r2SCAN+rVV10 shifted to the HSE06 gap run on Ra2PCl (R-3m) finished: refractive index at 589 nm (across c) = 2.68, refractive index at 589 nm (along c) = 2.58
r2SCAN+rVV10 shifted to the HSE06 gap run on C12H14Br2N2Zn (C2/c) finished: refractive index at 589 nm (at 27° from c) = 1.75, refractive index at 589 nm (along b) = 1.77, refractive index at 589 nm (at 48° from a) = 1.92
r2SCAN shifted to the HSE06 gap run on Na3AgPu2S6 (C2/m) finished: refractive index at 589 nm (along b) = 2.14, refractive index at 589 nm (at 35° from c) = 2.39, refractive index at 589 nm (at 16° from a) = 2.81
r2SCAN+U+rVV10 shifted to the HSE06 gap run on InCrVCl6 (P312) finished: refractive index at 589 nm (across c) = 1.78, refractive index at 589 nm (along c) = 1.77
r2SCAN+rVV10 shifted to the HSE06 gap run on AgAuCl2 (C2/m) finished: refractive index at 589 nm (at 43° from a) = 2.10, refractive index at 589 nm (along b) = 2.20, refractive index at 589 nm (at 37° from c) = 2.33
r2SCAN shifted to the HSE06 gap + SOC run on LaBi3O4Cl4 (Amm2) finished: refractive index at 589 nm (along a) = 2.44, refractive index at 589 nm (along b) = 2.43, refractive index at 589 nm (along c) = 2.25
r2SCAN+rVV10 shifted to the HSE06 gap run on AgZnInSe3 (Cm) finished: refractive index at 589 nm (along b) = 2.69, refractive index at 589 nm (perpendicular to the bc plane) = 2.89, refractive index at 589 nm (along c) = 2.93
r2SCAN shifted to the HSE06 gap run on Ca3In2NpN6 (C2/m) finished: refractive index at 589 nm (nearly perpendicular to the ab plane) = 2.71, refractive index at 589 nm (along b) = 2.87, refractive index at 589 nm (at 5° from a) = 2.92
r2SCAN shifted to the HSE06 gap run on CaGeO3 perovskite (Pnma) finished: refractive index at 589 nm (along a) = 1.98, refractive index at 589 nm (along b) = 1.98, refractive index at 589 nm (along c) = 1.99
r2SCAN+rVV10 shifted to the HSE06 gap run on LaInTe2 (R3m) finished: refractive index at 589 nm (across c) = 3.80, refractive index at 589 nm (along c) = 4.42
r2SCAN+rVV10 shifted to the HSE06 gap run on PaOSeI (R3m) finished: refractive index at 589 nm (across c) = 3.65, refractive index at 589 nm (along c) = 3.74
r2SCAN+rVV10 shifted to the HSE06 gap run on La2GeS5 (P21/c) finished: refractive index at 589 nm (at 27° from a) = 2.56, refractive index at 589 nm (at 45° from c) = 2.63, refractive index at 589 nm (along b) = 2.65
r2SCAN shifted to the HSE06 gap + SOC run on RbLuPo2 (R-3m) finished: refractive index at 589 nm (across c) = 4.16, refractive index at 589 nm (along c) = 3.21
r2SCAN+U shifted to the HSE06 gap run on Li2Fe3VO8 (R-3m) finished: refractive index at 589 nm (across c) = 2.57, refractive index at 589 nm (along c) = 3.12
r2SCAN shifted to the HSE06 gap run on MgMn2S4 (P2/m) finished: refractive index at 589 nm (at 42° from c) = 3.01, refractive index at 589 nm (along b) = 3.71, refractive index at 589 nm (at 44° from a) = 3.97
r2SCAN+rVV10 shifted to the HSE06 gap run on Li2HgI4 (I-42m) finished: refractive index at 589 nm (across c) = 2.19, refractive index at 589 nm (along c) = 2.15
r2SCAN shifted to the HSE06 gap run on CsCmMo2O8 (Pccm) finished: refractive index at 589 nm (along a) = 2.03, refractive index at 589 nm (along b) = 2.01, refractive index at 589 nm (along c) = 1.99
r2SCAN+rVV10 shifted to the HSE06 gap run on C2H2N4O12 (P21/c) finished: refractive index at 589 nm (at 46° from a) = 1.60, refractive index at 589 nm (along b) = 1.73, refractive index at 589 nm (at 39° from c) = 1.76
r2SCAN+rVV10 shifted to the HSE06 gap run on C18H38N4O7 (C2) finished: refractive index at 589 nm (along b) = 1.56, refractive index at 589 nm (at 26° from a) = 1.57, refractive index at 589 nm (at 23° from c) = 1.61
r2SCAN+rVV10 shifted to the HSE06 gap run on CsAsS (C2/m) finished: refractive index at 589 nm (along b) = 2.13, refractive index at 589 nm (at 21° from a) = 2.13, refractive index at 589 nm (at 36° from c) = 2.62
r2SCAN+rVV10 shifted to the HSE06 gap run on YInSnBr6 (P312) finished: refractive index at 589 nm (across c) = 2.23, refractive index at 589 nm (along c) = 2.17
r2SCAN+rVV10 shifted to the HSE06 gap run on Ag2BeCl4 (I-42m) finished: refractive index at 589 nm (across c) = 1.95, refractive index at 589 nm (along c) = 1.89
r2SCAN+rVV10 shifted to the HSE06 gap run on Ga7Te10 (R32) finished: refractive index at 589 nm (across c) = 3.44, refractive index at 589 nm (along c) = 3.62
r2SCAN shifted to the HSE06 gap run on NaSi3As3 (Pbam) finished: refractive index at 589 nm (along a) = 3.45, refractive index at 589 nm (along b) = 3.28, refractive index at 589 nm (along c) = 3.59
r2SCAN+rVV10 shifted to the HSE06 gap run on NaLi2IrCl8 (P-1) finished: refractive index at 589 nm (at 30° from a) = 1.07, refractive index at 589 nm (at 46° from b) = 1.65, refractive index at 589 nm (at 36° from c) = 1.94
r2SCAN+U+rVV10 shifted to the HSE06 gap run on CsAg2CrCl8 (P-1) finished: refractive index at 589 nm (at 14° from b) = 1.23, refractive index at 589 nm (at 20° from a) = 1.85, refractive index at 589 nm (at 37° from c) = 2.31
r2SCAN+rVV10 shifted to the HSE06 gap run on PrIn2Cl5 (Pnma) finished: refractive index at 589 nm (along a) = 2.21, refractive index at 589 nm (along b) = 2.23, refractive index at 589 nm (along c) = 2.19
r2SCAN+rVV10 shifted to the HSE06 gap run on CsKNaBi (P-3m1) finished: refractive index at 589 nm (across c) = 2.76, refractive index at 589 nm (along c) = 3.00
r2SCAN+rVV10 shifted to the HSE06 gap run on C7H13Cl3HgN2 (Cc) finished: refractive index at 589 nm (at 31° from c) = 1.65, refractive index at 589 nm (at 12° from a) = 1.75, refractive index at 589 nm (along b) = 1.79
r2SCAN shifted to the HSE06 gap + SOC run on NaLiPb2Cl6 (R3) finished: refractive index at 589 nm (across c) = 2.04, refractive index at 589 nm (along c) = 2.00
r2SCAN+U shifted to the HSE06 gap run on Ba2SrCo2O6 (R-3m) finished: refractive index at 589 nm (across c) = 2.05, refractive index at 589 nm (along c) = 1.81
r2SCAN+rVV10 shifted to the HSE06 gap run on IO2F (P212121) finished: refractive index at 589 nm (along a) = 2.07, refractive index at 589 nm (along b) = 2.21, refractive index at 589 nm (along c) = 2.13